* Hf1 O4 Sn1 (Pmmm): HSE06 lattice thermal conductivity along a at 300 K by the Boltzmann equation in HSE06 21.49 W/(m K), lattice thermal conductivity along b at 300 K by the Boltzmann equation in HSE06 24.37 W/(m K), lattice thermal conductivity along c at 300 K by the Boltzmann equation in HSE06 39.11 W/(m K), free path beyond which half of the heat is carried at 300 K by the Boltzmann equation in HSE06 57.1 nm, mean lattice thermal conductivity with one isotope of each element at 300 K by the Boltzmann equation in HSE06 28.92 W/(m K), share of the heat-carrying phonons' scattering that is by four-phonon collisions at 300 K by the Boltzmann equation in HSE06 4.1 %
* Cr1 Li3 O8 P2 (C2/m): r²SCAN+U formation energy -2.57 eV per atom
* ordered HgAs0.5P1.5 (Pc): r²SCAN+rVV10 formation energy 0.03 eV per atom
* Be2GeB2O7 (Imm2): r2SCAN density 3.82 g/cm³, energy above competing phases 91 meV/atom, cohesive energy 6.05 eV/atom
* Se2 Te1 (C2): strained cells' stresses (r²SCAN+rVV10) longitudinal modulus, as AMSET was given it 40 GPa
* O6 Sr2 Ta1 Ti1 (100) (Fm-3m): r2SCAN surface energy 1.34 J/m²
* Ba1 H12 Ir1 Re1 Y2 (11-20) (R3m): r2SCAN surface energy 0.52 J/m²
* Ca1 Sn1 Te2 (P4/nmm): r²SCAN+rVV10 formation energy -1.09 eV per atom
* Lu4ScRu3 (P4/mmm): r2SCAN density 10.56 g/cm³, energy above competing phases 103 meV/atom, cohesive energy 5.41 eV/atom, states at Fermi level 0.64 per eV per atom
* Ba4 O12 Ti1 Zr3 (I4mm): r²SCANh formation energy -3.56 eV per atom
* NASICON-type MnTi4(PO4)6: r2SCAN density 3.05 g/cm³, energy above competing phases -12 meV/atom, cohesive energy 5.89 eV/atom [experimental value: density = 3.083 g/cm³ (single crystal, calculated from X-ray cell, X-ray diffraction)]
* K3W2Cl9 (P63/m): r²SCAN+U+rVV10 net magnetic moment 0.00 μB per atom
* Bi1 Li1 Te2 (100) (I41/amd): r²SCAN+rVV10 surface energy 0.32 J/m²
* TmOI (P4/nmm), temperature: 300: r²SCAN+D4 lattice thermal conductivity along c at 300 K by the Boltzmann equation in r2SCAN 0.54 W/(m K)
* Pb6 Te8 Zr1 (Fm-3m): r²SCAN+rVV10 lowest optical vibration 18 cm⁻¹, highest vibration at Γ, with the longitudinal shift 157 cm⁻¹
* O8 Pb1 Sn3 (R-3): r²SCAN+rVV10 volume 11.4 Å³ per atom